{"formula": "Ca3Pd4Al4", "sg": "Immm, no. 71", "xc": "r2SCAN", "modulus of rigidity [GPa]": 31.8, "elastic modulus [GPa]": 84.9, "Poisson ratio": 0.33, "mass per unit volume [g/cc]": 5.09, "B [GPa]": 85.0, "universal anisotropy": 0.86}
{"formula": "SrCa2Zn2Si2", "sg": "R-3m, no. 166", "xc": "r²SCAN+rVV10", "V/N [Å^3/atom]": 26}
{"formula": "La8RuRhPt2", "sg": "P2/m, no. 10", "xc": "r2SCAN", "V/N [Å^3/atom]": 33}
{"formula": "Rb2WS4", "sg": "Pnma", "xc": "r²SCAN+rVV10", "hole mass along the b-axis [m0]": 0.87, "hole effective mass along the c axis [m0]": 2.5, "hole effective mass along the a axis [m0]": 6.1}
{"formula": "Ca4YPd5", "sg": "P4/mmm, no. 123", "xc": "r2SCAN", "number of electrons in occupied 4d states per Y atom": 2.1, "Y 4d-band center vs. EF (occupied states) [eV]": -2.55, "number of electrons in occupied 4d states per Pd atom": 9.6, "Pd 4d-band center vs. EF (occupied states) [eV]": -2.86}
{"formula": "Ta3WIr4", "sg": "Pmmm, no. 47", "xc": "r2SCAN", "interband ε2 at 0.5 eV": 62, "interband ε2 at 0.75 eV": 42, "interband ε2 at 1 eV": 30, "interband ε2 at 1.25 eV": 16, "interband ε2 at 1.5 eV": 13, "interband ε2 at 2 eV": 16}
{"formula": "PdPtF6", "sg": "R-3, no. 148", "xc": "r2SCAN", "average Bader charge of Pd [e]": 1.40, "average Bader charge of Pt [e]": 2.04, "average Bader charge of F [e]": -0.57}
{"formula": "CsNa2BiCl6", "sg": "R3, no. 146", "xc": "r²SCAN shifted to the HSE06 gap+SOC", "no(589 nm)": 1.89, "index of refraction for c-polarized light (589 nm)": 1.87}